Simulation summary

When thermal ALD of CuAl2 on Al/Cu-terminated θ-CuAl2(101) from [CuI]3, then AlI3, then H2 (doses: 10 Pa for 2 s then 100 Pa for 10 s then 100 Pa for 10 s, with 5 s purges) is calculated with a mean-field microkinetic model on optB88-vdW//rev-vdW-DF2 (worse than guessing on published processes) (remark: this model missed its lab check; growth may be false or begin too cold, as the functionals may put it too far downhill; growth from the precursor alone may be false; saturation is unsure, as dense layers rebuild the surface; unlimited, CVD-like growth from an endless supply of gas, off the film's composition), the net growth per cycle (GPC) of Al at 300 °C is 0.00 atoms/nm², the net growth per cycle (GPC) of Cu at 300 °C is 13000 atoms/nm², the net growth per cycle (GPC) of Al at 400 °C is 0.00 atoms/nm² and the net growth per cycle (GPC) of Cu at 400 °C is 78000 atoms/nm². We ran a mean-field microkinetic model on rev-vdW-DF2 (worse than guessing on published processes) on thermal ALD of NiAl on Al-terminated NiAl(100) from Ni(iPr-dad)2, then Al(N(CH3)2)3, then H2 (doses: 10 Pa for 2 s then 100 Pa for 10 s then 100 Pa for 10 s, with 5 s purges, iPr-dad: 1,4-diisopropyl-1,4-diazabutadiene) (remark: this model missed its lab check; the model has no sink for the precursor's carbon, so any that stays limits growth; no growth of NiAl, with solid C favoured; that may be false, as this functional puts deposition too far uphill) and found that its net growth per cycle (GPC) of Al at 100 °C is 0.00 atoms/nm² and its net growth per cycle (GPC) of Ni at 100 °C is 0.00 atoms/nm². We ran a mean-field microkinetic model on optB88-vdW//rev-vdW-DF2 (worse than guessing on published processes) on thermal ALD of Ni2Al3 on Al-terminated Ni2Al3(10-11) from Ni(dmap)2, then Al(CH3)3 (doses: 10 Pa for 2 s then 100 Pa for 10 s, with 5 s purges, dmap: 1-dimethylamino-2-propoxide) (remark: this model missed its lab check; growth from the precursor alone may be false; the precursor already loosens a ligand as it lands; the model has no sink for the precursor's carbon, so any that stays limits growth; saturation is unsure, as dense layers rebuild the surface; no growth of Ni2Al3, with solid C favoured; that may be false, as this functional puts deposition too far uphill) and found that its net growth per cycle (GPC) of Al at 100 °C is 0.017 atoms/nm² and its net growth per cycle (GPC) of Ni at 100 °C is 0.030 atoms/nm².